{"formula": "unsupported 6-cation-layer ZrO2 (101) slab cleaved from the tetragonal P42/nmc phase", "case": "indexed on a 3.6 × 3.6 × 5.2 Å cell, with 2 H2O taken up on each face, doped with 1 La for Zr and 1 interstitial H per 45 Å² cell, dopants in the second cation layer", "xc": "one-shot HSE06 on r2SCAN+rVV10 orbitals and geometries", "remark": "the same calculation in r2SCAN+rVV10 missed its lab check", "segregation energy E_seg relative to the centre of the film (negative if favourable) [eV per La]": -0.496}